First-principles data

Calculations on an interstitial F atom just below the stepped (211) surface of rhodium (weakest-bound of 4 F_ads per cell (5.6 nm⁻²) taken to its lowest-energy F_sub site ≤ 2.15 Å deep, the rest remaining F_ads) with rev-vdW-DF2 (remark: metastable, as a structure with a displaced host atom lies lower) yield a vibrational frequency of F in the fixed host (lowest of three modes) of 350 cm⁻¹, a vibrational frequency of F in the fixed host (middle of three modes) of 397 cm⁻¹ and a vibrational frequency of F in the fixed host (highest of three modes) of 400 cm⁻¹.
Calculations on the transition state for F penetration into the Si-terminated IrSi(011) surface (axes b < a < c, the most weakly bound atom of an adsorbed layer of 5.1 F atoms/nm² (4 per cell), with the others left on the surface, between its most stable site on the surface and that up to 2.15 Å deep) with rev-vdW-DF2 yield a vibrational frequency of F in the fixed host (lower of two modes across the path) of 178 cm⁻¹ and a vibrational frequency of F in the fixed host (higher of two modes across the path) of 318 cm⁻¹.